Within r2SCAN on HSE06 geometries, the cadmium–calcium complex (Cd_Ga–Ca_Ga) in wurtzite gallium nitride (charge -1, spin 1/2, about Cs symmetry, nucleus: Ga with 4 N at 1.94 to 1.96 Å, 3.34 Å from the atom with the most spin) is found to have a quadrupole coupling eQVzz/h of ⁶⁹Ga of 3.96 MHz and a net spin on the atom (in its Voronoi cell) of -0.002 electrons.